Calculated properties

C14H8Br2F2O2 (P2_1/c)
functional: r2SCAN+rVV10
absolute value of the nuclear quadrupole coupling constant of bromine: 550 MHz
highest ν_NQR(Br): 275 MHz
principal component of the electric field gradient at the fluorine site: 27.7 ×10²¹ V/m²
F quadrupolar asymmetry parameter ηQ: 0.07